First-principles data

With r2SCAN meta-GGA, we obtain for SrN3F (P21/m, no. 11) a mean distance d_avg of the 16 nearest atoms from the F site of 3.009 Å.